With PBEsol on HSE06 geometries, we obtain for the Ca_Ga–Fe_Ga pair in α-GaN (charge +1, spin 5/2, about Cs symmetry, nucleus: Fe with 4 N at 1.83 to 1.94 Å, part of the defect and with the most spin) (remark: transition-metal guests' couplings missed their lab check; the ground state is unsure; not a gapped ground state in this method; the orbital term is left out, and may be large) an isotropic ⁵⁷Fe hyperfine coupling a of -8.63 MHz and an axial ⁵⁷Fe hyperfine coupling b (A∥ = a + 2b) of -1.46 MHz. With r²SCAN on HSE06 geometries, we obtain for Fe on La's site in hexagonal La2O3 [P-3m1] (charge +2, spin 7/2, about Cs symmetry, nucleus: Fe with 4 O at 1.91 Å, part of the defect and with the most spin) (remark: transition-metal guests' couplings missed their lab check; the orbital term is left out, and may be large) an isotropic ⁵⁷Fe hyperfine coupling a of -9.56 MHz and an axial ⁵⁷Fe hyperfine coupling b (A∥ = a + 2b) of -0.04 MHz. Calculations on the Fe_Si defect in β-CSi (3C polytype, charge -1, spin 5/2, about Td symmetry, nucleus: Fe with 4 C at 2.00 to 2.01 Å, part of the defect and with the most spin) with HSE06 (remark: transition-metal guests' couplings missed their lab check; the orbital term is left out, and may be large) yield an isotropic ⁵⁷Fe hyperfine coupling a of -10.6 MHz and an axial ⁵⁷Fe hyperfine coupling b (A∥ = a + 2b) of 0.00 MHz.